Calculated properties

cubic MgIr$_{2}$Sn (Fm$\bar{3}$m) by DFT (PBE) => density ρ 13.59 g/cc, nearest-neighbor distance averaged over all atoms 2.756 Å, unit cell dimension a 6.365 Å, average nearest-neighbor distance at the 8-coordinate Ir site 2.756 Å
trigonal GaAlN$_{2}$ (P3m1), under 0.5 GPa by vdW-DF2 => calculated bandgap energy 2.45 eV
hexagonal copper indium disulfide (P6$_{3}$/mmc) by hybrid DFT (HSE06) => calculated minimum vertical band gap 2.126 eV; vs experiment: CuInS2 (chalcopyrite, I-42d): band gap = 1.5 eV
K2LaAlTe4 (C2/m) by DFT (PBE) => bulk elastic modulus 26 GPa
In2AsSb (P3m1), +2% biaxial strain in the (0001) plane by DFT (PBE) => average volume per atom 34.0 Å^3/atom
Cd$_{2}$PCl, ultrathin sheet, uniaxial strain ε$_{yy}$ = +1.6%, y in-plane and ⊥ shortest lattice vector by MS2 (remark: doubtful) => ionization potential 4.49 eV
CdZnSn2O6 (R3), +1% biaxial strain in the (0001) plane by DFT (PBE) => unit cell dimension a 5.533 Å, unit-cell edge length c 14.57 Å, density ρ 6.591 g/cc, nearest-neighbor distance averaged over all atoms 2.096 Å, min. Cd–1NN distance 2.241 Å, first-shell Cd bond distance (max.) 2.518 Å
trigonal MgZn$_{3}$S$_{2}$Se$_{2}$ (P3m1), under 8 GPa by GW (G0W0@PBE) => calculated minimum vertical band gap 3.364 eV
tetragonal Ga$_{2}$AlN$_{3}$ (I$\bar{4}$m2) by DFT (PBEsol) => static relative permittivity 9.7
rhombohedral CdBe$_{4}$S$_{5}$ (R3m) by DFT (r2SCAN) => electron band mass 0.71 mₑ
rhombohedral Ti$_{2}$CSi (R$\bar{3}$m), biaxial ε$_{∥}$ = +1.6%, (0001) plane by DFT (PBEsol) => electronic DOS in a window of about ±0.2 eV centered on the Fermi energy 0.477 states/eV per atom, average electron speed at the Fermi level 4.068 10⁵ m/s, strain energy E$_{s}$ 5.483 meV atom⁻¹, average of the two in-plane principal stresses (tension taken as positive) 4.864 GPa
Hf2Zr2SnSe10 (R-3m) by MACE-MPA-0 (machine-learned potential) (remark: doubtful: it relaxed to a cell whose proportions differ from the given one's by over 8%) => average volume per atom 23.0 Å^3/atom
hexagonal TaNbN$_{2}$ (P$\bar{6}$m2), +3.6% strain applied along the [1$\bar{1}$00] axis by DFT (PBE) => mean transverse strain ε$_{trans}$ -0.685 %
rhombohedral lead zirconate titanate 50/50 (R3m) by SevenNet-l3i5+D3(BJ) (machine-learned potential) => E$_{form}$ -2.42 eV per atom
FeCO3 (R-3c), on the lattice of CoCO3 by DFT (PBEsol) => calculated bandgap energy 0.00 eV
hexagonal ZrCo$_{6}$Ge$_{6}$ (P6/mmm), +3% (0001) biaxial strain, out-of-plane dimension fixed by DFT-LDA => electronic DOS in a window of about ±0.4 eV centered on the Fermi energy 0.795 states/eV per atom, strain energy E$_{s}$ 28.62 meV atom⁻¹, average of the two in-plane principal stresses (tension taken as positive) 11.16 GPa